Calculated properties

## monolayer WS2 with an adsorbed Fe_3 cluster, lowest heaped or upright form
r2SCAN+rVV10 results
shortest Fe-Fe distance within the cluster: 2.26 Å
shortest distance to a surface S atom: 2.14 Å
net Bader charge on the cluster: 0.92 e
net Hirshfeld spin moment on the cluster: 8.2 μB
adhesion energy against the free cluster frozen in this shape (positive if bound): 2.35 eV

## Fe_5/WC(0001)-W (clean surface, W-terminated), lowest heaped or upright form
r2SCAN+rVV10 results
shortest Fe-Fe distance within the cluster: 2.25 Å
shortest distance to a surface W atom: 2.42 Å
net Bader charge on the cluster: -0.24 e
net Hirshfeld spin moment on the cluster: 15.0 μB
adhesion energy against the free cluster frozen in this shape (positive if bound): 12.06 eV